Computed values

Crystal, System, Functional, Remark, Result
amorphous In-Zn mixed oxide with a molar In-to-Zn ratio of 5:1, "In atom (bonded to 6 O; 3.45 Å from the defect) at interstitial H (charge +1; as a hydroxyl; nearest metals In at 2.6 Å, In at 2.6 Å, In at 2.6 Å, In at 2.8 Å and In at 3.4 Å)", HSE06 on r2SCAN geometries, "such values missed their lab check, which had only other elements; a learned potential made the glass", ¹¹⁵In C_Q 172 MHz
amorphous In-Ga oxide (In:Ga = 3:1), "In atom (bonded to 6 O; to 5 O without the defect; 2.49 Å from the defect) at two interstitial H from a split H2 (charge 0; as one H on metal and a hydroxyl; the metals nearest to either H are In at 1.9 Å, In at 2.4 Å, Ga at 2.4 Å, In at 2.5 Å and In at 2.9 Å)", DFT (r2SCAN), "such values missed their lab check, which had only other elements; a learned potential made the glass", ¹¹⁵In C_Q -151 MHz; electric field gradient asymmetry parameter 0.66
amorphous In-Ga mixed oxide with a molar In-to-Ga ratio of 2:1, "In atom (bonded to 5 O at 2.04 to 2.45 Å), defect-free, quenched sample 6", DFT (r2SCAN), "such values missed their lab check, which had only other elements; a learned potential made the glass", ¹¹⁵In C_Q 209 MHz; electric field gradient asymmetry parameter 0.51
amorphous In-Ga mixed oxide with a molar In-to-Ga ratio of 1:2, "In atom (bonded to 6 O at 2.12 to 2.25 Å), defect-free, quenched sample 4", DFT (r2SCAN), "such values missed their lab check, which had only other elements; a learned potential made the glass", ¹¹⁵In C_Q 109 MHz; electric field gradient asymmetry parameter 0.58